First-principles data

AuCs₃Se₂ (No. 167) by r2SCAN+rVV10 → formation enthalpy -1.12 eV per atom
CuZr₂ (No. 139) by a learned potential, harmonic, on a structure that the potential relaxed and DFT didn't → lowest zone-center optical phonon frequency (MLIP, imaginary shown as negative) 136 cm⁻¹, highest Γ-point phonon frequency without LO-TO splitting (machine-learning potential) 211 cm⁻¹, lowest phonon frequency at cell-doubling wavevectors from a machine-learning potential (negative if imaginary) 42 cm⁻¹, frequency of the most unstable phonon mode with a machine-learned interatomic potential (negative, or 0 if all modes are stable) 0 cm⁻¹, upper limit of the phonon spectrum predicted by an ML potential 214 cm⁻¹, MLIP-predicted mean phonon wavenumber 139 cm⁻¹
VRhO₄ (No. 109) by r²SCAN → ρ 5.96 g/cm3, energy above the convex hull of competing phases 18 meV/atom, atomisation energy per atom 5.41 eV per atom
Be₂EuN₂ (No. 140) by r²SCAN → bulk modulus 119 GPa
ScCoC₂H (No. 38) by GGA-PBE → ρ 4.82 g/cm3, energy above the convex hull of competing phases 77 meV/atom, atomisation energy per atom 5.69 eV per atom, density of states at the Fermi energy 0.19 per eV per atom
AgCs₂Cl₄ (No. 11) by HSE06 → maximum on-site magnetic moment 0.38 μ_B, magnetic polarization J 0.00 T, energy advantage of parallel spin alignment over the best alternative arrangement 0.0 meV per magnetic atom
Cd₂LaCsTe₄ (No. 156) by r²SCAN → volume per atom 39.5 Å³ per atom
BaSrTe2 (Fm-3m) by GGA-PBE → net spin moment 0.00 μB/atom
MgCs₂Ge₄ (No. 216) by HISS → calculated Eg (HISS) 1.88 eV, calculated difference between the lowest direct and fundamental band gaps (E_dir − Eg) in HISS 0.05 eV
LaFeSb3 (Pbcm) by r²SCAN → net spin moment 0.00 μB/atom
AlSbTe (No. 46) by r2SCANh → net spin moment 0.00 μB/atom
CrInTl₂F₆ (No. 225) by r2SCAN+U → net spin moment 0.00 μB/atom